Computed values

We ran r2SCAN+rVV10 on C12H14Cl4N2O2U (space group P-1) and found that its E_f is -0.55 eV/atom.
When MgTe3O8 (space group C2/c) is calculated with DFT (r2SCAN), the E_f is -1.36 eV/atom.
We ran r2SCAN+rVV10 on CsNdZnSe3 (space group Cmcm) and found that its E_f is -1.64 eV/atom.
When La2RhAgIn (space group P2_1/m) is calculated with DFT (r2SCAN), the E_f is -0.60 eV/atom.
We ran r2SCAN+rVV10 on AcTeCl (space group P4/nmm) and found that its E_f is -2.45 eV/atom.
When Mg2NiCu (space group P4/mmm) is calculated with DFT (r2SCAN), the E_f is -0.07 eV/atom.
We ran DFT (r2SCAN) on PdPtIn (space group C2/m) and found that its E_f is -0.52 eV/atom.
When Fe3Ni6Al (space group P21/m) is calculated with DFT (r2SCAN), the E_f is -0.20 eV/atom.
We ran DFT (r2SCAN) on Ca2Pt3Cu (space group P63/mmc) and found that its E_f is -0.86 eV/atom.
We ran DFT (r2SCAN) on Zn15Ga (space group P-6m2) and found that its E_f is 0.02 eV/atom.
We ran DFT (r2SCAN) on YSnGe2 (space group P4/mmm) and found that its E_f is -0.35 eV/atom.
When silicon monotelluride (SiTe) (space group Cmc2_1) is calculated with r2SCAN+rVV10, the E_f is -0.02 eV/atom.
When Ca3Au8Ge3 (space group C2/m) is calculated with DFT (r2SCAN), the E_f is -0.51 eV/atom.
We ran DFT (r2SCAN) on europium borohydride (Eu(BH4)2) (space group Fdd2) and found that its E_f is -0.41 eV/atom.
When Rb4AgAuP2 (space group C2/m) is calculated with r2SCAN+rVV10, the E_f is -0.49 eV/atom.
We ran r2SCAN+rVV10 on NaBaTbCl6 (space group P-31c) and found that its E_f is -2.65 eV/atom.